Computed values

[r2SCAN] CeHfNi2 (Amm2, #38): bulk modulus = 119 GPa
[r2SCAN] Li2HfN2 (P-3m1): bulk modulus = 146 GPa
[r2SCAN] Sc2PdGe (Fm-3m): bulk modulus = 107 GPa
[r2SCAN] MoAl3 (Immm, #71): bulk modulus = 148 GPa
[r2SCAN] LaCu4Al2 (I4/mmm, #139): bulk modulus = 108 GPa
[r2SCAN+rVV10] InGeS3 (P-31m, #162): bulk modulus = 35 GPa
[r2SCAN] Mg14ZrCd (P-6m2): bulk modulus = 44 GPa
[r2SCAN] Li3BN2 (I41/amd): bulk modulus = 74 GPa
[r2SCAN+rVV10] RbErZnSe3 (Cmcm, #63): bulk modulus = 31 GPa
[r2SCAN+rVV10] Au6InAl2 (I4/mmm): bulk modulus = 140 GPa
[r2SCAN] In2Hf5N3 (R-3m, #166): bulk modulus = 172 GPa
[r2SCAN] MoAl5 (P6322, #182): bulk modulus = 133 GPa
[r2SCAN] Mg4Ag5In (R-3m): bulk modulus = 74 GPa
[r2SCAN+rVV10] SrCa4O5 (R-3m): bulk modulus = 114 GPa
[r2SCAN] Sr8Pd23MoO32 (I-4m2, #119): bulk modulus = 171 GPa
[r2SCAN] stannite CuZn2GaSe4: bulk modulus = 67 GPa
[r2SCAN] Ti6GaSi (P-6m2, #187): bulk modulus = 134 GPa
[r2SCAN+rVV10] Ti2Rh5Sn (Pbam, #55): bulk modulus = 224 GPa
[r2SCAN] BaMg5Ga3 (Cmcm, #63): bulk modulus = 41 GPa
[r2SCAN] Sn7Ge16RuO48 (P1): bulk modulus = 75 GPa
[r2SCAN] Ti3ReRh2 (P-3m1, #164): bulk modulus = 215 GPa
[r2SCAN] Y3VO6 (Cmc21, #36): bulk modulus = 145 GPa
[r2SCAN+rVV10] La2SnO (Cmcm, #63): bulk modulus = 68 GPa
[r2SCAN] AgCd2AlS4 (I-42m, #121): bulk modulus = 64 GPa